Computed values

compound; space group; case; theory; result
Sr2ZrAlO6; Fm-3m; Hf incorporated on the Zr sublattice (Hf_{Zr}), 1 in 4; DFT (r2SCAN); density of electronic states g(E) within roughly 0.4 eV on either side of the Fermi level 0.481 states/eV per atom
MgCu2O4; Imma; -; DFT (PBEsol); "density of electronic states g(E) within roughly 0.4 eV on either side of the Fermi level 0.748 states/eV per atom; spin polarization near the Fermi level -4.01 %; maximum local spin moment 0.089 μB"
NbMoO5; P4/nmm; -; hybrid DFT (HSE06); density of electronic states g(E) within roughly 0.4 eV on either side of the Fermi level 0.264 states/eV per atom
SnPb3O8; Pm; -; DFT (PBEsol); "density of electronic states g(E) within roughly 0.4 eV on either side of the Fermi level 0.493 states/eV per atom; ΔE_mix vs. Pnma PbO2 and Pnma SnO2 9.301 meV atom⁻¹"
GdIrIn; P31m; Rh substituting for Ir (next to 6 Gd and 3 In), 1 in 9; DFT (r2SCAN); "density of electronic states g(E) within roughly 0.4 eV on either side of the Fermi level 0.622 states/eV per atom; spin polarization near the Fermi level 8.51 %; total magnetization of the cell 64.98 μB; maximum local spin moment 7.133 μB"
Si6C; I-4m2; Ge incorporated on the Si sublattice (Ge_{Si}) (site 4 of 7), 8.33% Ge; hybrid DFT (HSE06); density of electronic states g(E) within roughly 0.4 eV on either side of the Fermi level 0.024 states/eV per atom
ordered Sc3Te0.5Se0.5; Amm2; -; DFT (PBEsol); "density of electronic states g(E) within roughly 0.4 eV on either side of the Fermi level 1.098 states/eV per atom; G_Hill 41.37 GPa; Hill-averaged Young's modulus 104.3 GPa; highest Γ-point phonon frequency of the simulation cell 259.8 cm-1; ΔE_mix vs. Cmcm Sc3Se and Cmcm Sc3Te 6.550 meV atom⁻¹; Poisson's ratio from the Hill-averaged bulk and shear moduli 0.261"
MgPtIn4; I4/mcm; Al incorporated on the Pt sublattice (Al_{Pt}), 1 in 4; HSEsol; density of electronic states g(E) within roughly 0.4 eV on either side of the Fermi level 0.258 states/eV per atom